Compound, System, Functional, Remark, Binding-energy shift of the C 1s photoemission line relative to C attached to 3 H and one O in gaseous tetramethoxyhafnium [eV]
"SiO₂ (amorphous, 4.1 surface OH per nm²)", "C atom (in C2H6HfO2; bonded to 3 H and O; 3.2 Å above the adsorbate-free surface's top heavy atom) of the adsorbed product of the step O-H* + O-Hf(OMe)3* → (O)2Hf(OMe)2* + MeOH (earlier: Hf(OMe)4 monomer binds at O-H and loses OMe as MeOH), coverage 0.69 per nm²", PBEsol ΔSCF on r²SCAN+rVV10 geometries, "not checked against measurements; one small patch, and a learned potential made the glass; the surface is metastable, as it has a lower form; the product may have lower forms", 0.33